crystal & space group & case & theory & remark & result \\
\hline
SrGa$_{2}$As$_{2}$O$_{7}$ & No. 62 & carriers: electrons & hybrid DFT (HSE06) & - & HSE06 minimum same-k energy spacing from the lowest conduction band to the next near the conduction band minimum (up to 5 eV) 0.00 eV \\
hexagonal YB$_{2}$(10$\bar{1}$0)/orthorhombic Cd$_{2}$GeAs$_{4}$(100) junction, lattice match 2 & - & - & r2SCAN+rVV10 & - & minimum distance across the interface d$_{min}$ 1.98 Å; interface dipole barrier 0.663 eV \\
Rh(001) deposited on CaF$_{2}$(111) & - & - & r2SCAN+rVV10 with HSE06 band edges & - & Schottky barrier Φ$_{n}$ 4.35 eV \\
hexagonal C(0001)/hexagonal LiO(0001) junction & - & - & r2SCAN+rVV10 & - & minimum distance across the interface d$_{min}$ 2.50 Å; interface dipole barrier 0.825 eV \\
cubic SrHg(110) deposited on tetragonal BaHfN$_{2}$(001) & - & - & r2SCAN+rVV10 with HSE06 band edges & this method failed a lab check: a barrier's change between two metals on one substrate & Schottky barrier Φ$_{n}$ 0.676 eV; Schottky barrier Φ$_{p}$ 1.47 eV \\
hexagonal ZnO(10$\bar{1}$0)/tetragonal ZrO$_{2}$(001) & - & - & r2SCAN+rVV10 with HSE06 band edges & - & VBM of ZnO relative to ZrO$_{2}$ 1.36 eV; CBM of ZnO relative to ZrO$_{2}$ -1.81 eV \\
NiSi$_{2}$ on top of GaSb(100) & - & - & DFT (r2SCAN) & - & interfacial energy 0.896 J m⁻² \\
fcc Cu(110)/cubic Rb$_{2}$SnCl$_{6}$(111) junction, lattice match 3 & - & - & r2SCAN+rVV10 & this method failed a lab check: work of separation & interface separation energy 0.949 J m⁻² \\
rhombohedral ZnTiO$_{3}$(10$\bar{1}$4)/cubic InP(110) & - & - & r2SCAN+rVV10 with HSE06 band edges & - & VBM of ZnTiO$_{3}$ relative to InP -2.36 eV; CBM of ZnTiO$_{3}$ relative to InP 1.01 eV \\
Pmn21 WTe2(001) on P4/nmm SrHBr(001) & - & - & r2SCAN+rVV10 & - & minimum distance across the interface d$_{min}$ 3.74 Å; interface dipole barrier 0.0218 eV \\
skutterudite IrAs$_{3}$(100)/cubic BaSnO$_{3}$(100) & - & - & r2SCAN+rVV10 with HSE06 band edges & - & VBM of IrAs$_{3}$ relative to BaSnO$_{3}$ 3.16 eV; CBM of IrAs$_{3}$ relative to BaSnO$_{3}$ 1.31 eV \\
hexagonal BN(0001)/trigonal CaCd$_{2}$As$_{2}$(0001) junction, lattice match 2 & - & - & r2SCAN+rVV10 & - & interface separation energy 0.386 J m⁻²; minimum distance across the interface d$_{min}$ 2.88 Å; interface dipole barrier -0.620 eV \\